Computed values

formula & system & functional & remark & shortest bond from adsorbate Si to surface Co [Å] & shortest bond from adsorbate Si to surface Si [Å] & shortest bond from adsorbate H to surface Si [Å] & longest Si-H bond length within the adsorbate [Å] & Si-Si bond length within the adsorbate [Å] \\
\hline
SiH3SiH2 adsorbed on Si-terminated CoSi2(111) precovered with 4.0 (Cp) per nm² & cell cross-section 1.49 nm^2 & rev-vdW-DF2 & the surface itself rearranges; the layer has a lower arrangement that the search missed & 2.24 & 2.51 & 1.74 & 1.63 & 2.38 \\